DFT results

r2SCAN+rVV10 run on (2×2)-O/Ru(0001) with 1/4 ML of O at hcp sites, RuO4 adsorbed, supercell area of 1.01 nm² (remark: a lower, reacted state exists) finished: d_min(Ru_mol–Ru_surf) = 2.79 Å